Simulation summary

orthorhombic Ga1 In2 P3 (100) surface (Imm2), 8.1 Å slab
functional: DFT (PBEsol)
VBM depth below vacuum: 5.26 eV

moganite (silicon(IV) oxide), (001) facet, 13.7 Å slab
functional: DFT-LDA
VBM depth below vacuum: 7.07 eV
observed: SiO2 (amorphous): ionisation energy = 9.4 eV

tetragonal As2 Cd1 Hf1 O8 (100) surface (I-4m2), 3.4 Å slab
functional: DFT (PBEsol)
VBM depth below vacuum: 6.99 eV

monoclinic Al6 As1 P4 Sb1 (010) surface (Cm), 17.9 Å slab
functional: PBE0@PBE
VBM depth below vacuum: 5.83 eV

r-boron nitride, atomically thin sheet, 2 monolayers
functional: DFT (r2SCAN)
remark: doubtful
VBM depth below vacuum: 5.98 eV

3R-molybdenum(IV) selenide, atomically thin sheet, 4 monolayers
functional: HSE06@PBE
remark: doubtful
VBM depth below vacuum: 5.03 eV

BeZn3S3Se (P3m1), (11-20) surface, 3.7 Å film
functional: DFT (PBEsol)
VBM depth below vacuum: 6.38 eV

alpha-cristobalite germanium(IV) oxide (001) surface, 7.2 Å slab
functional: HSE06@PBE
VBM depth below vacuum: 9.42 eV